Q: What does r²SCAN give for the N-S pair (interstitial N and S on Cu's site) in Cu (Fm-3m) (108-site supercell)?
A: The distance between the nitrogen and sulfur atoms in the most energetically favorable arrangement found is 3.36 angstrom.